Calculated properties

At the PBE+D3(BJ) level, Sb2Te3 (R-3m) (+1% biaxial strain in the (0001) plane) shows a cell parameter a of 4.317 Å, a c of 29.50 Å, a ρ_calc of 6.553 g/cm³, a mean nearest-neighbour distance of 3.045 Å, a minimum first-shell distance around Te of 3.016 Å and a maximum first-shell bond length around tellurium of 3.159 Å. Measurements on unstrained Sb2Te3 (rhombohedral, R-3m) find a density of 6.5 g/cm³. Measurements on unstrained Sb2Te3 (tetradymite type, R-3m) find a = 4.25, c = 30.4 Å (hexagonal axes).

According to DFT-PBE, ordered Zr0.5Hf0.5O2 (P-4m2, No. 115) ((001)-plane biaxial strain: +1%) has a cell parameter a of 3.648 Å, a c of 5.241 Å, a ρ_calc of 7.946 g/cm³, a mean nearest-neighbour distance of 2.086 Å, a minimum first-shell distance around Zr of 2.088 Å and a maximum first-shell bond length around zirconium of 2.088 Å.

According to PBE+U, BiGdPb (I41/amd, No. 141) has a cell parameter a of 4.677 Å and a c of 33.19 Å.

At the DFT-PBE level, wurtzite InN (P63mc) shows a cell parameter a of 3.573 Å, a c of 5.777 Å, a ρ_calc of 6.699 g/cm³ and a mean nearest-neighbour distance of 2.179 Å. In experiments on InN (P63mc), a = 3.548 Å (hexagonal, unstrained) and the density is 6.88 g/cm³.

According to DFT-PBEsol, AsCdClZn (R3m, No. 160) has a cell parameter a of 4.127 Å, a c of 20.63 Å, a ρ_calc of 4.717 g/cm³, a mean nearest-neighbour distance of 2.497 Å, a minimum first-shell distance around As of 2.386 Å and a maximum first-shell bond length around arsenic of 2.526 Å.

According to DFT-PBEsol, Ti3Nb2N5 (R-3m) (-1.6% biaxial strain in the (10-10) plane) has a cell parameter a of 3.026 Å, a c of 36.92 Å, a ρ_calc of 6.905 g/cm³, a mean nearest-neighbour distance of 2.109 Å, a minimum first-shell distance around N of 2.077 Å and a maximum first-shell bond length around nitrogen of 2.179 Å.

According to DFT-r2SCAN, N4NbTa2Ti (P2/m, No. 10) has a cell parameter a of 5.333 Å, a b of 3.083 Å, a c of 5.379 Å, a ρ_calc of 11.11 g/cm³, a mean nearest-neighbour distance of 2.169 Å and an angle β between the conventional lattice vectors a and c of 109.3 °.

According to rev-vdW-DF2, C2PbSi2Sn (P3m1, No. 156) (-3.6% [0001] uniaxial strain) has a cell parameter a of 3.166 Å, a c of 22.33 Å, a ρ_calc of 6.958 g/cm³, a mean nearest-neighbour distance of 2.112 Å, a minimum first-shell distance around Sn of 2.245 Å and a maximum first-shell bond length around tin of 2.326 Å.